Calculations on YCd2AuS4 [P-3m1] with r2SCAN+rVV10 yield a mass density of 5.16 g/cc and an atomisation energy per atom of 4.03 eV atom⁻¹.

Calculations on AgAu(SeO4)2 [P1] with r2SCAN+rVV10 yield a net magnetic moment μ of 0.00 μB per atom.